Task: estimate the DFT-PBEsol result for Cu substituting for Si at the Σ7 (321)[-111] symmetric tilt grain boundary in diamond-cubic Si (q = 0, areal solute density of 1 per 1.66 nm²) (remark: not checked against measurements).
Answer: solute segregation energy to the lowest-energy site from a substitutional site in bulk Si (negative if bound) -1.18 eV